Within rev-vdW-DF2, one Sn adatom on O/TiN(111) (θ_O = 1 ML, O on the sites of the next N layer) (remark: the same calculation in r2SCAN+rVV10 missed its lab check on barriers; an idealized termination) is found to have a hopping diffusion barrier in the easiest direction of 0.279 eV.
F-precovered Ru(0001) (11.8 F per nm²) with adsorbed HCO (1.02 nm² cell) was studied in r2SCAN+rVV10//rev-vdW-DF2 (remark: the same calculation in rev-vdW-DF2 missed its lab check on clean surfaces; an adsorbed state may be short-lived), where its change in adsorption energy from the clean surface (positive if weaker) equals 0.90 eV.
A nearest-neighbor O_i–Hf_Al pair in alpha-aluminium oxide (space group No. 167) (charge -1, atom: O with 3 Al at 1.87 to 2.01 Å, 1 Hf at 1.98 Å and 4 O at 2.14 to 2.42 Å, part of the defect) was studied in r2SCAN, where its Bader charge of O (ground state) equals -1.51 e and its change in the Bader charge of O (from the perfect crystal) equals 0.16 e.
Within harmonic transition-state theory on RPBE//rev-vdW-DF2, the splitting of surface-bound CH3CH(CH3)OH into surface-bound CH3C(CH3)OH and H on the iridium (111) surface already carrying 1.9 ethylcyclopentadienyl ligands per square nanometer (1.61 nm² cell) (remark: any barrier to entering the layer is left out; may be too fast, as any rise to the separated fragments isn't counted) is found to have a log10 of the reaction probability per collision from the gas (300 °C, if the layer doesn't block it) of -12.4.
Within r2SCAN+rVV10, polar orthorhombic (Pca21) ZrO2 with La on 12.5% of the cation sites and W on 6.25% of the cation sites (stress-free, one quasi-random Zr26La4W2O64 cell, uniform polarization reversal through the tetragonal structure) (remark: not checked against measurements; the tetragonal structure is distorted) is found to have an energy of the reversed state relative to the start, with the dopants left in place of -10.4 meV per formula unit and a spontaneous polarization (half the charge switched along c) of 39.5 μC/cm².
A nearest-neighbor V_Si–Sn_Si pair in alpha-quartz silicon dioxide (space group No. 154) (net spin 0 μB at charge -2 and 1 μB at charge -3) was studied in HSE06 (remark: the same atoms are lower as another defect; a lower electronic state was found; it has rearranged away from the named sites; one charge is never the lowest (negative U); an unsure charge correction; one vibration describes it poorly; such barriers missed their lab check, and real ones can be far lower), where its classical capture barrier from the configuration-coordinate curves (electron capture at charge -2) equals 1.62 eV.
Within r2SCAN with a full core hole, an O atom (neighbours Ga at 1.94 Å (which has 4 O), Zn at 2.06 Å (4 O), In at 2.20 Å (5 O), In at 2.40 Å (5 O); 2.63 Å from the defect) at an O vacancy (charge +2; the missing O was bonded to 3 In; nearest metals In at 2.2 Å, In at 2.5 Å, In at 3.1 Å, Ga at 3.5 Å and In at 3.5 Å) in amorphous In-Ga-Zn oxide (In:Ga:Zn = 3:1:1) (1 eV broadening, energy scale calibrated to ZnO's measured peak) (remark: such values missed their lab check; a learned potential made the glass) is found to have an onset of the O K-edge absorption (where the cross-section reaches 0.25 Mb) of 531.40 eV, a centroid of the O K-edge absorption (over 528 to 548 eV) of 538.28 eV, a peak energy of the O K-edge absorption (1st of 2 peaks) of 534.1 eV and a peak energy of the O K-edge absorption (2nd of 2 peaks) of 538.3 eV.
Within HSE06-D3(BJ) on r2SCAN+rVV10 geometries, a bilayer of GaSe-type GaInS2 (S-Ga-In-S from the bottom) on ZrS2 midway between AbC AbbA and AbC BccB stacking (sites lettered from the bottom, anions in capitals, strained to a common lattice) (remark: not checked against measurements) is found to have an electrostatic potential step (vacuum above minus below) of -424.4 mV.
Interstitial P in orthorhombic YF3 (space group Pnma) (with the pure elements as reservoirs) was studied in rev-vdW-DF2 with HSE06 band edges (remark: a lower state may be missing; not checked against measurements), where its formation energy with Fermi level in mid gap equals 5.95 eV and its most stable charge with Fermi level in mid gap equals 1 e.
An H atom (neighbours Ga at 1.64 Å (which has 3 O), Ga at 1.84 Å (3 O); nearest O at 2.65 and 2.74 Å) at an O vacancy holding one H (charge 0; as H on metal; the missing O was bonded to 2 Ga and 1 Zn; nearest metals Ga at 1.8 Å, Ga at 1.8 Å, In at 3.0 Å, Zn at 3.1 Å and Zn at 4.0 Å) in low-density non-crystalline InGaZnO4 (mass density 5.24 g/cm³) was studied in r2SCAN (remark: a learned potential made the glass; this form is never the stable one in HSE06), where its net s spin on the atom (in its PAW sphere) equals 0.007 electrons.
The Ga_Mg defect in magnesia (net spin 0 μB at charge +1 and 1 μB at charge 0) was studied in HISS (remark: one charge is never the lowest (negative U); such values missed their lab check), where its relaxation energy (charge +1, from the geometry of charge 0) equals 2.06 eV, its Huang Rhys factor (charge +1, from the geometry of charge 0) equals 27, its effective phonon energy (charge +1, along the +1/0 configuration coordinate) equals 73 meV, its effective phonon energy (charge 0, along the +1/0 configuration coordinate) equals 68 meV and its emission width at 0 K (hole capture at charge 0) equals 0.89 eV.
A free-standing [2-1-10] nanowire (d = 0.87 nm) of dipalladium silicide (space group No. 189) (27 atoms per repeat, as Pd18Si9) was studied in PBEsol on rescaled r2SCAN geometries (remark: this method missed its lab check on elements' work functions; partly reconstructed from the ideal cut), where its work function equals 4.48 eV.